A Ti–S defect pair (TiSi–SC) in 4H-silicon carbide (4H polytype, charge 0, spin 1, on the quasi-cubic site of C and the quasi-cubic site of Si, about C3v symmetry, nucleus: Si with 3 C at 1.84 to 1.86 Å and 1 S at 2.16 Å, 3.73 Å from the atom with the most spin, mean of 3 alike) was studied in DD-PBE0 on HSE06 geometries, where its net unpaired spin inside the atomic Voronoi polyhedron equals 0.036 electrons. A Sn–La defect pair (SnHf–LaHf) in monoclinic hafnium oxide (charge 0, spin 1/2, about C1 symmetry, nucleus: Hf with 7 O at 2.02 to 2.30 Å, 2.16 Å from the atom with the most spin) was studied in PBEsol on HSE06 geometries, where its net unpaired spin inside the atomic Voronoi polyhedron equals 0.000 electrons.